First-principles data

At the r²SCAN+U level, AuFeO3 (Pnma) shows a shear modulus G of 53 GPa and a modulus of elasticity of 142 GPa.
At the r2SCAN level, Ir4Mn5B24 (P2/m) shows a shear modulus G of 179 GPa and a modulus of elasticity of 442 GPa.
At the r²SCAN+U+rVV10 level, CoTeO3 (R-3) shows an average volume per atom of 14.6 Å³/atom.
At the HSEsol level, Al14Ga13Ge2As27 (R3) shows a computed band gap in the presence of spin-orbit coupling of 1.13 eV, a ρ of 4.56 g/cm^3 and an energy above the lowest-energy combination of other phases of 26 meV atom⁻¹.
At the r²SCAN+rVV10 level, the (01-13) surface plane of Cu4Ba3P2 (P-3m1) shows a surface energy of 0.74 J/m^2.
At the SCAN level, VTi3O6 (R3) shows an average volume per atom of 10.3 Å³/atom.
According to HSE06, AgRu(SO4)2 (C2/m) has a computed band gap of 2.39 eV.
At the an optimally tuned hybrid with spin-orbit coupling level, Sc2CdSeS3 (R-3m) shows a computed band gap of 2.20 eV.
At the DD-r²SCANH with spin-orbit coupling level, YSbCl3 (P-3) shows a computed band gap of 1.76 eV.
According to r2SCAN, PtCoMnGe (F-43m) has a max. atomic moment of 3.84 μ_B, a spontaneous magnetization of 1.27 T, an absolute spin polarisation at the Fermi level of 100 % and an E(lowest non-FM order) − E(FM) of 162 meV per magnetic atom.
At the HSE06 level, AgCu2AsS4 (Pmn21) shows a magnetization M of 0.00 Bohr magnetons per atom.
According to r2SCAN, the (10-13) surface plane of Co3Mn2Ge (P-3m1) has a surface energy of 2.27 J/m^2.